Calculated properties

According to r2SCAN, the barium oxide BaO2 (Cmce, orthorhombic) has a nearest-neighbour spacing d(O–O) of 1.48 Å and a shortest Ba–O distance of 2.60 Å.
According to r2SCAN, the Ca-Cu-In compound Ca2CuIn8 (P4/mmm, tetragonal) has a shortest Cu–In distance of 2.78 Å, a nearest-neighbour spacing d(In–In) of 2.99 Å and a shortest Ca–In distance of 3.25 Å.
At the r2SCAN level, the Hf-Mn-Pt compound HfMn2Pt5 (I4/mmm, tetragonal) shows a shortest Mn–Pt distance of 2.69 Å and a shortest Hf–Pt distance of 2.82 Å.
At the r²SCAN+rVV10 level, Tl5PSe4Br2 (Amm2) shows a shortest P–Se distance of 2.21 Å, a shortest Tl–Se distance of 3.17 Å and a shortest Tl–Br distance of 3.22 Å.
At the r2SCAN level, BiSnSbO6 (P312, trigonal) shows a shortest Sb–O distance of 1.99 Å, a shortest Sn–O distance of 2.07 Å and a shortest Bi–O distance of 2.40 Å.
According to r²SCAN+rVV10, TiSbS4 (P2/m, monoclinic) has a shortest Ti–S distance of 2.44 Å and a shortest Sb–S distance of 2.56 Å.
According to r2SCAN, the La-Ni-Cu-Ga compound LaNiCuGa2 (P4/nmm, tetragonal) has a shortest Ni–Ga distance of 2.39 Å, a shortest Cu–Ga distance of 2.49 Å and a shortest La–Ga distance of 3.24 Å.
At the r²SCAN+rVV10 level, the gadolinium chloride Gd2Cl5 (P21/m, monoclinic) shows a shortest Gd–Cl distance of 2.74 Å.
At the r2SCAN level, the barium palladium tin antimonide BaPd2SnSb (P4/nmm, tetragonal) shows a shortest Pd–Sb distance of 2.72 Å, a shortest Pd–Sn distance of 2.74 Å and a shortest Ba–Pd distance of 3.56 Å.
At the r²SCAN+rVV10 level, the barium gold selenide Ba2AuSe (Pmmn, orthorhombic) shows a shortest Ba–Se distance of 3.26 Å and a shortest Ba–Au distance of 3.32 Å.
According to r2SCAN, K3YIr2O9 (P63/mmc) has a shortest Ir–O distance of 1.87 Å, a shortest Y–O distance of 2.22 Å and a shortest K–O distance of 2.88 Å.
According to r2SCAN, the cesium sodium zinc phosphide CsNaZn2P2 (P-3m1, trigonal) has a shortest Zn–P distance of 2.34 Å, a shortest Na–Zn distance of 3.13 Å and a shortest Cs–P distance of 3.73 Å.